crystal  symmetry  system  functional  result
Y3NiGa3Si2  P31m  neutral Y vacancy, 27-atom cell  DFT (PBEsol)  electronic DOS in a window of about ±0.4 eV centered on the Fermi energy 0.403 states/eV per atom
Nb2Co8NiAl  P3m1  Au substituting for Co (site 4 of 4), 1 in 24  r2SCAN meta-GGA  electronic DOS in a window of about ±0.4 eV centered on the Fermi energy 0.939 states/eV per atom; spin polarization P close to the Fermi level -42.06 %; total magnetic moment per cell 40.41 Bohr magnetons; max. atomic spin moment m_s 1.925 Bohr magnetons